Simulation summary

Formula & Symmetry & Case & Functional & Energy in PBEsol above the lower structure in its try's report [meV per atom] \\
\hline
PbMg$_{2}$O$_{4}$ & P4$_{1}$22 & compare: structure & PBEsol against the same structure relaxed again & 14 \\